[RPBE on r2SCAN geometries] Ta on Pd's site in amorphous Pd80Si20, mean over sites (remark: the same calculation in r2SCAN missed its lab check; a learned potential made the glass; some hops differ from the host atom's; sites were chosen for an easy hop of the host's atom): difference in vacancy-mediated diffusion activation energy from Pd self-diffusion, taken as barrier difference less vacancy binding energy = 0.37 eV